Simulation summary

With LAK ΔSCF on r2SCAN geometries, we obtain for an In atom (with a share of the trapped electrons; neighbours O at 2.15, 2.21, 2.21 and 2.56 Å; nearest metal Ga at 2.59 Å; 3.85 Å from the defect) at an O vacancy holding one H (charge -1; as H on metal; the missing O was bonded to 3 Ga; nearest metals Ga at 1.8 Å, Ga at 1.9 Å, Ga at 2.2 Å, Ga at 3.3 Å and Ga at 3.9 Å) in amorphous In-Ga mixed oxide with a molar In-to-Ga ratio of 1:5 (remark: not checked against measurements; a learned potential made the glass; metals trap two of the electrons, and in HSE06 such forms are almost never as stable as charge +1; without the cell's charged background, about 0.2 eV higher per unit of positive charge) an In 3d core-level binding energy shift relative to the In average in the defect-free film of -0.42 eV.